Relaxed structures from a DFT study of dicobalt hexacarbonyl tert-butylacetylene adsorbed on hydroxylated β-Ga2O3(010), with 5.8 terminal OH and 5.8 bridging OH per nm²

They can include metastable forms and reference structures, such as a clean host or a free molecule. Learned potentials proposed many of the starting structures, and made any amorphous part.

A slab (C12Co2Ga48H42O94), relaxed in r2SCAN+rVV10 with the first 64 atoms held:
198
Lattice="11.595 0 0 -2.9132 11.8541 0 0 0 36" pbc="T T F"
H 0.086 2.013 5
H 5.877 2.017 5.003
H 3.481 5.823 5.08
H 9.279 5.826 5.08
H 0.776 6.104 5.14
H 6.575 6.106 5.142
H 3.143 9.469 5.338
H 8.938 9.467 5.337
O 2.661 6.245 5.365
O 8.458 6.245 5.366
O -0.102 5.953 5.536
O 5.697 5.956 5.538
O 2.764 10.25 5.752
O 8.56 10.249 5.751
O -0.211 1.915 5.909
O 5.583 1.913 5.912
H -0.789 7.461 6.334
H 5.008 7.463 6.335
H 4.661 0.448 6.402
H 10.461 0.448 6.402
H -1.98 11.414 6.382
H 3.818 11.414 6.382
H 4.384 3.201 6.571
H 10.173 3.206 6.567
Ga 0.117 4.928 7.009
Ga 5.914 4.929 7.009
Ga 2.827 6.977 6.999
Ga 8.624 6.977 7
O 1.466 0.061 7.066
O 7.263 0.061 7.067
O -1.32 7.886 7.054
O 4.476 7.888 7.054
O 1.3 11.826 7.138
O 7.098 11.827 7.137
O 1.547 3.789 7.156
O 7.344 3.789 7.156
O 4.306 3.982 7.152
O 10.102 3.982 7.155
O 1.374 8.075 7.207
O 7.172 8.075 7.207
Ga 1.709 9.922 7.244
Ga 7.506 9.922 7.244
Ga 1.116 1.959 7.26
Ga 6.912 1.959 7.261
Ga 2.921 4.041 8.534
Ga 8.717 4.042 8.535
Ga 4.236 1.048 8.644
Ga 10.034 1.049 8.644
O 2.686 2.036 8.598
O 8.483 2.036 8.598
O 0.06 5.902 8.586
O 5.857 5.903 8.587
O 2.857 5.961 8.554
O 8.654 5.961 8.554
Ga -0.029 7.827 8.558
Ga 5.768 7.827 8.558
O 0.17 9.835 8.603
O 5.967 9.835 8.604
Ga -1.381 10.825 8.586
Ga 4.416 10.825 8.587
O 2.834 9.941 8.747
O 8.632 9.941 8.747
O 0.025 1.931 8.768
O 5.823 1.93 8.769
O 4.153 3.982 10.047
O 9.947 3.982 10.049
O -1.292 7.879 10.04
O 4.505 7.88 10.044
O 1.545 3.849 10.133
O 7.337 3.851 10.133
Ga -0.034 4.838 10.071
Ga 5.763 4.847 10.079
Ga 2.897 7.004 10.067
Ga 8.696 7.003 10.073
O 1.33 8.013 10.137
O 7.127 8.011 10.141
O 4.279 0.046 10.187
O 10.07 0.047 10.187
Ga 1.33 1.87 10.219
Ga 7.125 1.873 10.221
Ga 1.548 9.99 10.213
Ga 7.348 9.991 10.211
O -1.402 11.814 10.156
O 4.393 11.816 10.155
Ga 2.991 4.043 11.564
Ga 8.779 4.048 11.564
O 0.054 5.899 11.573
O 5.844 5.901 11.591
O 2.824 5.964 11.586
O 8.609 5.964 11.593
Ga -0.126 7.817 11.567
Ga 5.671 7.815 11.57
O 0.09 9.802 11.644
O 5.891 9.794 11.649
Ga 4.349 1.059 11.731
Ga 10.151 1.073 11.724
O 0.175 1.924 11.742
O 2.778 2.059 11.652
O 8.57 2.065 11.651
O 2.71 9.928 11.745
O 8.504 9.938 11.742
Ga -1.48 10.812 11.712
Ga 4.32 10.805 11.701
O 5.961 1.931 11.75
O 4.293 3.995 13.006
O 10.082 4.012 13.005
O -1.416 7.846 13.016
O 4.399 7.848 13.046
Ga 0.079 4.891 13.096
Ga 5.871 4.893 13.121
Ga 2.801 6.983 13.113
Ga 8.601 6.954 13.143
O 4.282 0.026 13.249
O 10.071 0.039 13.242
Ga 7.203 1.902 13.245
O 1.636 3.905 13.173
O 7.428 3.912 13.167
O 7.043 7.941 13.178
O 1.239 7.951 13.152
Ga 1.437 9.955 13.231
Ga 7.239 9.971 13.226
O 4.377 11.826 13.238
Ga 1.427 1.891 13.253
O -1.425 11.826 13.262
Ga 3.191 3.994 14.52
Ga 8.994 3.996 14.521
Ga 5.556 7.845 14.535
Ga -0.317 7.852 14.539
O 0.043 1.973 14.639
O 2.825 2.152 14.608
O 8.585 2.159 14.612
O 2.814 5.902 14.631
O 0.093 5.956 14.614
O 0.043 9.693 14.586
O 5.828 9.707 14.59
O 5.858 5.94 14.664
O 8.631 5.885 14.678
O 2.757 9.861 14.738
O 8.551 9.885 14.697
Ga 4.244 1.011 14.824
Ga 10.027 1.037 14.803
O 5.893 1.944 14.763
Ga -1.401 10.806 14.814
Ga 4.384 10.814 14.787
H -0.012 2.744 15.233
H 5.319 5.426 15.334
H -0.362 5.468 15.342
H 3.329 6.366 15.33
H 9.162 6.401 15.363
H 6.445 1.526 15.467
H 2.225 10.213 15.49
H 8.017 10.197 15.459
O 10.318 4.036 15.867
O 4.292 4.278 15.991
O -1.393 7.508 16.009
O 4.381 7.637 16.034
H 4.791 3.495 16.244
H 3.796 8.409 16.155
O 7.31 0.034 16.252
O 10.21 0.01 16.271
O 1.477 11.839 16.293
H -1.854 8.264 16.384
O -1.288 11.519 16.455
H 0.792 0.07 16.728
O 7.246 8.222 16.734
H 0.593 11.699 16.678
H 6.431 11.8 16.702
H 10.022 4.036 16.78
H 3.712 11.581 16.866
C 6.558 8.31 17.675
O 3.109 9.514 17.679
C 5.846 5.705 17.897
O 6.565 4.822 17.992
Co 4.721 7.127 17.978
C 3.204 6.266 18.151
O 2.231 5.688 18.288
C 3.74 8.809 18.453
C 6.036 10.618 19.073
O 6.146 11.758 19.076
Co 5.904 8.868 19.203
H 2.524 10.998 19.709
C 4.721 7.485 19.887
C 3.905 8.651 19.874
H 1.238 8.819 20.136
C 7.159 8.473 20.374
H 4.898 6.825 20.729
C 3.004 10.848 20.677
H 3.968 11.359 20.668
C 3.171 9.36 20.991
O 7.994 8.24 21.122
C 1.782 8.701 21.076
H 1.867 7.634 21.293
H 2.384 11.318 21.444
H 1.194 9.167 21.87
C 3.914 9.183 22.313
H 4.915 9.617 22.26
H 4.01 8.129 22.583
H 3.368 9.682 23.116

A slab (C12Co2Ga48H42O94), relaxed in r2SCAN+rVV10 with the first 64 atoms held:
198
Lattice="11.595 0 0 -2.9132 11.8541 0 0 0 36" pbc="T T F"
H 0.086 2.013 5
H 5.877 2.017 5.003
H 3.481 5.823 5.08
H 9.279 5.826 5.08
H 0.776 6.104 5.14
H 6.575 6.106 5.142
H 3.143 9.469 5.338
H 8.938 9.467 5.337
O 2.661 6.245 5.365
O 8.458 6.245 5.366
O -0.102 5.953 5.536
O 5.697 5.956 5.538
O 2.764 10.25 5.752
O 8.56 10.249 5.751
O -0.211 1.915 5.909
O 5.583 1.913 5.912
H -0.789 7.461 6.334
H 5.008 7.463 6.335
H 4.661 0.448 6.402
H 10.461 0.448 6.402
H -1.98 11.414 6.382
H 3.818 11.414 6.382
H 4.384 3.201 6.571
H 10.173 3.206 6.567
Ga 0.117 4.928 7.009
Ga 5.914 4.929 7.009
Ga 2.827 6.977 6.999
Ga 8.624 6.977 7
O 1.466 0.061 7.066
O 7.263 0.061 7.067
O -1.32 7.886 7.054
O 4.476 7.888 7.054
O 1.3 11.826 7.138
O 7.098 11.827 7.137
O 1.547 3.789 7.156
O 7.344 3.789 7.156
O 4.306 3.982 7.152
O 10.102 3.982 7.155
O 1.374 8.075 7.207
O 7.172 8.075 7.207
Ga 1.709 9.922 7.244
Ga 7.506 9.922 7.244
Ga 1.116 1.959 7.26
Ga 6.912 1.959 7.261
Ga 2.921 4.041 8.534
Ga 8.717 4.042 8.535
Ga 4.236 1.048 8.644
Ga 10.034 1.049 8.644
O 2.686 2.036 8.598
O 8.483 2.036 8.598
O 0.06 5.902 8.586
O 5.857 5.903 8.587
O 2.857 5.961 8.554
O 8.654 5.961 8.554
Ga -0.029 7.827 8.558
Ga 5.768 7.827 8.558
O 0.17 9.835 8.603
O 5.967 9.835 8.604
Ga -1.381 10.825 8.586
Ga 4.416 10.825 8.587
O 2.834 9.941 8.747
O 8.632 9.941 8.747
O 0.025 1.931 8.768
O 5.823 1.93 8.769
O 4.15 3.978 10.048
O 9.947 3.979 10.048
O -1.293 7.88 10.039
O 4.503 7.882 10.036
O 1.541 3.848 10.133
O 7.338 3.846 10.133
Ga -0.035 4.839 10.07
Ga 5.762 4.837 10.068
Ga 2.898 7.002 10.072
Ga 8.695 7.002 10.072
O 1.331 8.015 10.14
O 7.128 8.015 10.139
O 4.275 0.048 10.188
O 10.074 0.05 10.189
Ga 1.329 1.87 10.22
Ga 7.127 1.867 10.222
Ga 1.551 9.993 10.215
Ga 7.347 9.995 10.213
O -1.401 11.815 10.156
O 4.395 11.813 10.159
Ga 2.983 4.043 11.564
Ga 8.781 4.04 11.563
O 0.049 5.904 11.572
O 5.845 5.902 11.569
O 2.814 5.961 11.591
O 8.609 5.958 11.589
Ga -0.126 7.82 11.562
Ga 5.671 7.821 11.557
O 5.891 9.803 11.647
Ga 4.352 1.065 11.732
Ga 10.152 1.066 11.734
O 0.172 1.925 11.743
O 5.969 1.921 11.745
O 2.775 2.061 11.659
O 8.573 2.059 11.66
O 0.091 9.799 11.651
O 2.707 9.941 11.75
O 8.506 9.945 11.747
Ga -1.475 10.815 11.712
Ga 4.32 10.813 11.716
O 4.286 4.006 13.006
O 10.086 4.012 13.004
O -1.417 7.845 13.013
O 4.386 7.852 13.009
Ga 0.079 4.896 13.094
Ga 5.875 4.886 13.085
Ga 2.804 6.959 13.135
Ga 8.596 6.952 13.133
O 1.635 3.914 13.172
O 7.431 3.905 13.169
O 1.247 7.946 13.168
O 7.048 7.95 13.157
Ga 1.445 9.957 13.238
Ga 7.245 9.966 13.232
O 4.26 0.029 13.25
O 10.066 0.037 13.257
Ga 1.409 1.9 13.26
Ga 7.204 1.894 13.263
O -1.437 11.83 13.261
O 4.36 11.827 13.268
Ga 3.201 4 14.526
Ga 9.002 3.993 14.519
Ga -0.307 7.848 14.523
Ga 5.52 7.853 14.507
O 0.019 1.978 14.64
O 2.779 2.168 14.634
O 8.577 2.163 14.637
O 0.107 5.956 14.619
O 5.917 5.952 14.599
O 0.037 9.692 14.593
O 5.843 9.701 14.584
O 5.819 1.959 14.655
O 2.865 5.894 14.673
O 8.651 5.888 14.671
O 8.54 9.887 14.749
Ga 4.202 1.024 14.813
Ga 10.009 1.031 14.824
O 2.733 9.904 14.759
Ga -1.407 10.806 14.806
Ga 4.395 10.799 14.814
H -0.017 2.745 15.24
H 5.723 2.765 15.201
H -0.341 5.458 15.346
H 5.479 5.479 15.343
H 3.417 6.402 15.345
H 9.189 6.391 15.352
H 8.006 10.313 15.464
H 2.202 10.359 15.462
O 4.545 4.04 15.857
O 10.318 4.054 15.871
O -1.378 7.532 16.014
O 4.451 7.51 15.974
H -1.856 8.305 16.33
O 1.499 11.828 16.269
O 7.341 11.85 16.284
H 4.046 8.267 16.408
O 4.566 11.546 16.443
O -1.253 11.577 16.422
H 0.825 0.116 16.706
H 6.697 0.202 16.684
H 0.622 11.694 16.672
H 6.471 11.683 16.689
H 4.269 3.891 16.765
H 10.029 4.029 16.787
H 1.996 8.355 16.877
O 1.515 4.678 17.264
C 2.193 8.195 17.928
H -0.436 9.493 17.871
C 1.976 5.471 17.956
O 6.048 9.224 18.2
H -0.734 6.992 18.334
O 5.532 5.88 18.438
C 4.448 6.2 18.607
C 4.978 9.123 18.585
C -0.41 9.658 18.948
Co 2.765 6.646 18.973
C 1.543 8.19 19.1
H 0.174 10.561 19.137
C 2.921 10.709 19.18
O 2.698 11.829 19.16
Co 3.326 9.006 19.281
H -1.43 9.841 19.293
C -0.697 7.213 19.403
H -1.715 7.416 19.746
C 0.183 8.444 19.678
H -0.322 6.34 19.939
C 2.493 6.016 20.62
C 3.599 8.863 21.033
C 0.242 8.713 21.18
H 0.824 9.613 21.391
H -0.766 8.863 21.57
O 2.285 5.585 21.657
H 0.692 7.878 21.718
O 3.761 8.741 22.156

A slab (C12Co2Ga48H42O94), relaxed in r2SCAN+rVV10 with the first 64 atoms held:
198
Lattice="11.595 0 0 -2.9132 11.8541 0 0 0 36" pbc="T T F"
H 0.086 2.013 5
H 5.877 2.017 5.003
H 3.481 5.823 5.08
H 9.279 5.826 5.08
H 0.776 6.104 5.14
H 6.575 6.106 5.142
H 3.143 9.469 5.338
H 8.938 9.467 5.337
O 2.661 6.245 5.365
O 8.458 6.245 5.366
O -0.102 5.953 5.536
O 5.697 5.956 5.538
O 2.764 10.25 5.752
O 8.56 10.249 5.751
O -0.211 1.915 5.909
O 5.583 1.913 5.912
H -0.789 7.461 6.334
H 5.008 7.463 6.335
H 4.661 0.448 6.402
H 10.461 0.448 6.402
H -1.98 11.414 6.382
H 3.818 11.414 6.382
H 4.384 3.201 6.571
H 10.173 3.206 6.567
Ga 0.117 4.928 7.009
Ga 5.914 4.929 7.009
Ga 2.827 6.977 6.999
Ga 8.624 6.977 7
O 1.466 0.061 7.066
O 7.263 0.061 7.067
O -1.32 7.886 7.054
O 4.476 7.888 7.054
O 1.3 11.826 7.138
O 7.098 11.827 7.137
O 1.547 3.789 7.156
O 7.344 3.789 7.156
O 4.306 3.982 7.152
O 10.102 3.982 7.155
O 1.374 8.075 7.207
O 7.172 8.075 7.207
Ga 1.709 9.922 7.244
Ga 7.506 9.922 7.244
Ga 1.116 1.959 7.26
Ga 6.912 1.959 7.261
Ga 2.921 4.041 8.534
Ga 8.717 4.042 8.535
Ga 4.236 1.048 8.644
Ga 10.034 1.049 8.644
O 2.686 2.036 8.598
O 8.483 2.036 8.598
O 0.06 5.902 8.586
O 5.857 5.903 8.587
O 2.857 5.961 8.554
O 8.654 5.961 8.554
Ga -0.029 7.827 8.558
Ga 5.768 7.827 8.558
O 0.17 9.835 8.603
O 5.967 9.835 8.604
Ga -1.381 10.825 8.586
Ga 4.416 10.825 8.587
O 2.834 9.941 8.747
O 8.632 9.941 8.747
O 0.025 1.931 8.768
O 5.823 1.93 8.769
O 4.151 3.978 10.047
O 9.947 3.978 10.048
O -1.293 7.881 10.038
O 4.503 7.882 10.037
O 1.542 3.846 10.133
O 7.338 3.847 10.132
Ga -0.035 4.838 10.069
Ga 5.762 4.838 10.069
Ga 2.897 7.003 10.072
Ga 8.695 7.003 10.072
O 1.33 8.015 10.139
O 7.128 8.016 10.14
O 4.274 0.049 10.19
O 10.073 0.048 10.187
Ga 1.329 1.868 10.221
Ga 7.126 1.868 10.22
Ga 1.55 9.994 10.214
Ga 7.348 9.993 10.215
O -1.402 11.814 10.158
O 4.396 11.813 10.158
Ga 2.985 4.041 11.562
Ga 8.781 4.042 11.562
O 0.048 5.903 11.569
O 5.846 5.906 11.569
O 2.812 5.957 11.588
O 8.611 5.959 11.588
Ga -0.127 7.821 11.562
Ga 5.67 7.822 11.56
O 0.091 9.802 11.649
Ga 4.353 1.061 11.737
Ga 10.151 1.065 11.729
O 0.172 1.923 11.744
O 5.969 1.92 11.743
O 2.777 2.06 11.661
O 8.573 2.06 11.658
O 5.888 9.801 11.652
O 2.706 9.944 11.749
Ga -1.478 10.815 11.715
Ga 4.32 10.815 11.715
O 8.504 9.944 11.751
O 4.292 4.011 13.002
O 10.09 4.007 13.003
O -1.42 7.849 13.01
O 4.377 7.845 13.009
Ga 0.081 4.895 13.09
Ga 5.88 4.895 13.087
Ga 2.794 6.953 13.133
Ga 8.595 6.955 13.133
O 10.058 0.035 13.249
O 1.635 3.908 13.171
O 7.433 3.912 13.163
O 1.242 7.944 13.159
O 7.043 7.949 13.167
Ga 1.444 9.956 13.236
Ga 7.244 9.961 13.241
O 4.265 0.031 13.261
Ga 1.41 1.899 13.261
Ga 7.205 1.899 13.258
O -1.434 11.831 13.265
O 4.361 11.828 13.266
Ga 3.213 3.995 14.519
Ga 9.006 4.001 14.518
Ga -0.308 7.849 14.524
Ga 5.491 7.846 14.517
O 5.813 1.979 14.635
O 2.784 2.166 14.639
O 8.573 2.174 14.633
O 0.103 5.956 14.614
O 5.904 5.952 14.615
O 0.04 9.69 14.589
O 5.836 9.691 14.595
O 0.025 1.961 14.657
O 2.85 5.884 14.67
O 8.647 5.885 14.668
O 2.743 9.877 14.745
Ga 4.212 1.024 14.829
Ga 9.999 1.034 14.81
O 8.533 9.923 14.761
Ga -1.397 10.807 14.812
Ga 4.388 10.8 14.81
H 5.775 2.744 15.237
H -0.05 2.752 15.226
H -0.354 5.467 15.34
H 5.436 5.456 15.333
H 3.394 6.396 15.344
H 9.178 6.408 15.349
H 2.214 10.292 15.47
H 8.005 10.388 15.461
O 10.334 4.046 15.866
O 4.532 4.059 15.877
O -1.413 7.521 15.981
O 4.407 7.521 15.992
H 3.907 8.28 16.308
O 1.562 11.85 16.288
O 7.281 11.834 16.259
H -1.831 8.3 16.358
O -1.191 11.551 16.436
O 4.539 11.56 16.431
H 6.613 0.094 16.714
H 0.974 0.248 16.691
H 0.694 11.679 16.696
H 6.402 11.711 16.662
H 10.039 4.005 16.78
H 4.229 4.079 16.789
H 6.812 9.389 17.047
H 7.302 6.398 17.105
C 7.717 6.149 18.085
H 4.992 6.543 18.104
H 8.747 6.509 18.124
C 6.869 9.212 18.11
H 7.729 5.059 18.186
O 3.172 9.142 18.242
O -0.897 8.603 18.806
C 4.167 9.358 18.769
O 0.063 0.651 18.959
C 6.864 8.251 19.041
H 5.423 5.15 19.125
C 5.418 6.242 19.062
C -1.935 9.015 19.056
C 6.859 6.757 19.207
C 8.482 11.411 19.161
O 8.368 0.792 19.355
C 5.537 11.509 19.441
Co 8.117 9.698 19.522
Co 5.676 9.737 19.559
H 4.786 6.623 19.866
C 7.413 6.347 20.571
H 7.357 5.262 20.687
H 8.456 6.649 20.677
C 5.31 9.273 21.243
C 8.291 9.525 21.282
H 6.841 6.804 21.381
O 5.051 8.947 22.307
O 8.389 9.414 22.415

A slab (Ga48H32O88), relaxed in r2SCAN+rVV10 with the first 64 atoms held:
168
Lattice="11.595 0 0 -2.9132 11.8541 0 0 0 29" pbc="T T F"
H 0.086 2.013 5
H 5.877 2.017 5.003
H 3.481 5.823 5.08
H 9.279 5.826 5.08
H 0.776 6.104 5.14
H 6.575 6.106 5.142
H 3.143 9.469 5.338
H 8.938 9.467 5.337
O 2.661 6.245 5.365
O 8.458 6.245 5.366
O -0.102 5.953 5.536
O 5.697 5.956 5.538
O 2.764 10.25 5.752
O 8.56 10.249 5.751
O -0.211 1.915 5.909
O 5.583 1.913 5.912
H -0.789 7.461 6.334
H 5.008 7.463 6.335
H 4.661 0.448 6.402
H 10.461 0.448 6.402
H -1.98 11.414 6.382
H 3.818 11.414 6.382
H 4.384 3.201 6.571
H 10.173 3.206 6.567
Ga 0.117 4.928 7.009
Ga 5.914 4.929 7.009
Ga 2.827 6.977 6.999
Ga 8.624 6.977 7
O 1.466 0.061 7.066
O 7.263 0.061 7.067
O -1.32 7.886 7.054
O 4.476 7.888 7.054
O 1.3 11.826 7.138
O 7.098 11.827 7.137
O 1.547 3.789 7.156
O 7.344 3.789 7.156
O 4.306 3.982 7.152
O 10.102 3.982 7.155
O 1.374 8.075 7.207
O 7.172 8.075 7.207
Ga 1.709 9.922 7.244
Ga 7.506 9.922 7.244
Ga 1.116 1.959 7.26
Ga 6.912 1.959 7.261
Ga 2.921 4.041 8.534
Ga 8.717 4.042 8.535
Ga 4.236 1.048 8.644
Ga 10.034 1.049 8.644
O 2.686 2.036 8.598
O 8.483 2.036 8.598
O 0.06 5.902 8.586
O 5.857 5.903 8.587
O 2.857 5.961 8.554
O 8.654 5.961 8.554
Ga -0.029 7.827 8.558
Ga 5.768 7.827 8.558
O 0.17 9.835 8.603
O 5.967 9.835 8.604
Ga -1.381 10.825 8.586
Ga 4.416 10.825 8.587
O 2.834 9.941 8.747
O 8.632 9.941 8.747
O 0.025 1.931 8.768
O 5.823 1.93 8.769
O 4.151 3.981 10.047
O -1.29 7.876 10.043
O 4.505 7.882 10.039
O 7.341 3.848 10.136
O 1.541 3.851 10.132
O 9.948 3.983 10.052
Ga -0.036 4.848 10.081
Ga 5.765 4.838 10.07
Ga 2.899 7.004 10.071
Ga 8.695 7.001 10.073
O 1.331 8.012 10.142
O 7.127 8.012 10.138
O 4.275 0.048 10.188
O 10.074 0.046 10.185
Ga 1.329 1.874 10.214
Ga 7.127 1.871 10.222
Ga 1.551 9.991 10.215
Ga 7.343 9.989 10.208
O -1.403 11.818 10.151
O 4.395 11.815 10.157
Ga 8.79 4.043 11.575
Ga 2.983 4.051 11.56
O 0.047 5.897 11.594
O 5.845 5.9 11.572
O 2.816 5.967 11.593
O 8.614 5.96 11.592
Ga -0.125 7.813 11.571
Ga 5.668 7.817 11.566
O 0.096 9.797 11.646
O 5.885 9.804 11.645
Ga 4.357 1.066 11.73
Ga 10.148 1.062 11.725
O 0.165 1.932 11.742
O 5.974 1.921 11.748
O 2.776 2.061 11.65
O 8.575 2.058 11.656
O 8.502 9.937 11.739
Ga -1.477 10.801 11.693
Ga 4.316 10.816 11.714
O 2.705 9.942 11.752
O 4.291 4.003 13.001
O 10.089 3.988 13.017
O -1.415 7.867 13.017
O 4.376 7.853 13.018
Ga 0.072 4.887 13.127
Ga 5.881 4.886 13.09
Ga 2.793 6.963 13.138
Ga 8.597 6.975 13.126
O 10.076 0.032 13.247
Ga 1.419 1.902 13.224
O 1.639 3.913 13.159
O 7.435 3.901 13.182
O 1.238 7.95 13.181
O 7.033 7.952 13.15
Ga 1.438 9.961 13.238
Ga 7.231 9.955 13.219
O -1.418 11.826 13.229
O 4.273 0.036 13.252
Ga 7.228 1.899 13.262
O 4.37 11.83 13.266
Ga 3.198 3.998 14.51
Ga -0.315 7.848 14.543
Ga 5.491 7.85 14.529
O 2.782 2.16 14.619
O 8.626 2.159 14.624
Ga 9.007 4.012 14.552
O 0.075 5.945 14.648
O 8.629 5.913 14.645
O 5.889 5.955 14.605
O 0.032 9.708 14.602
O 5.839 9.697 14.585
O 0.103 1.96 14.73
O 5.845 1.958 14.662
O 2.845 5.889 14.673
O 2.735 9.908 14.748
O 8.535 9.885 14.738
Ga 4.222 1.036 14.81
Ga 10.052 1.031 14.807
Ga -1.417 10.808 14.773
Ga 4.394 10.804 14.811
H 5.774 2.745 15.234
H 5.441 5.468 15.336
H 0.67 1.606 15.447
H -0.423 5.464 15.365
H 3.371 6.397 15.359
H 9.133 6.398 15.358
H 7.986 10.301 15.444
H 2.2 10.313 15.471
O 4.521 4.033 15.86
O 10.084 4.294 16.025
O 4.43 7.523 16.016
O -1.387 7.562 16.021
O 4.393 0.006 16.283
O 10.235 0.001 16.288
O -1.414 11.816 16.286
H 10.475 3.503 16.403
H -1.811 8.346 16.38
H 4.054 8.301 16.438
O 4.583 11.526 16.447
H 6.71 0.148 16.733
H -2.268 11.733 16.738
H 0.612 11.738 16.697
H 6.433 11.712 16.666
H 4.226 4.032 16.774
